rhombohedral AlFeMnMoV (space group R3m) / r²SCAN / zz component of the V electric-field-gradient tensor in its principal axis system: 0.91 ×10²¹ V/m² / asymmetry parameter η of the V EFG tensor: 0.00 / V NQCC (absolute value): 1.15 MHz / max. NQR freq. (V): 0.246 MHz / zz component of the Mo electric-field-gradient tensor in its principal axis system: -0.43 ×10²¹ V/m² / asymmetry parameter η of the Mo EFG tensor: 0.00